Cu2ZnSiSe2S2 (P1) by r2SCAN -> effective hole mass mh* along the direction of largest mass 4.68 m0, splitting between the top two valence bands at the VBM 0.14 eV, minimum energy spacing between the highest and second-highest valence bands near the band edge 0.09 eV, magnitude of the exchange splitting of the valence band edge 0.00 eV
stannite Cu2CdSiTe4 (I-42m) by HSE06 -> formation energy from the elements -0.31 eV/atom